DFT results

ordered Mg0.25Zn0.75Se (P-43m) / r2SCAN+D4 (remark: doubtful: it includes the strain energy of another functional's geometry) / E_f: -0.99 eV per atom
RuRhAl2 (P4/mmm) / rSCAN (remark: doubtful: it includes the strain energy of another functional's geometry) / E_f: -0.96 eV per atom
BaCd2Sb (P4mm) / r²SCAN / E_f: -0.46 eV per atom
MoAu3 (P63/mmc) / PBEsol+SOC (remark: doubtful: it includes the strain energy of another functional's geometry) / E_f: 0.34 eV per atom
Na2CdCl4 (Cmmm) / GGA-PBEsol / E_f: -1.56 eV per atom
Ba2ZnO3 (Immm) / GGA-PBEsol / E_f: -2.18 eV per atom
MgZnTe2 (Pmc21) / r2SCAN+D3(BJ)-ATM / E_f: -0.77 eV per atom
CaSnSeO6 (P312) / SevenNet-0 (machine-learned potential) / E_f: -1.58 eV per atom
Sr4Au4As3P (Imm2) / r²SCAN (remark: doubtful: it includes the strain energy of another functional's geometry) / E_f: -0.95 eV per atom
Ge9Si5 (R3m) / r2SCAN+rVV10 (remark: doubtful: it includes the strain energy of another functional's geometry) / E_f: 0.02 eV per atom
Mg8Cu2AlZn (P422) / LAK (remark: doubtful: it includes the strain energy of another functional's geometry) / E_f: -0.05 eV per atom
Y3Au2Ag (P4/mmm) / r²SCAN / E_f: -0.74 eV per atom
Cu2CdSiSTeSe2 (Cm) / r²SCAN / E_f: -0.44 eV per atom
AgScGa (P6_3/mmc) / PET-OMat-S (machine-learned potential) / E_f: -0.35 eV per atom
Ba2TiPtO6 (Fm-3m) / GGA-PBEsol / E_f: -2.45 eV per atom
Ba2CdWO6 (I4/m) / DFT-LDA / E_f: -2.73 eV per atom
CaTiF6 (Fm-3m) / r2SCAN-L / E_f: -3.76 eV per atom
AlNbO4 (Cmmm) / r²SCAN / E_f: -3.02 eV per atom
BaSr2FeO5 (Immm) / HSE / E_f: -2.32 eV per atom
Ni3Si (Pm-3m) / RPA@r2SCAN / E_f: -0.38 eV per atom [observed: formation enthalpy = -35.5 kcal/mol (β', cubic)]
W3TaGeSi7 (P4mm) / HSE (remark: doubtful: it includes the strain energy of another functional's geometry) / E_f: -0.34 eV per atom
NbPdSi (Pnma) / PET-OMAD-S (machine-learned potential) / E_f: -0.77 eV per atom
MgZrN2 (I4_1/amd) / SG4 / E_f: -1.44 eV per atom
MgMoSe4 (P2/c) / DFT-LDA / E_f: -0.46 eV per atom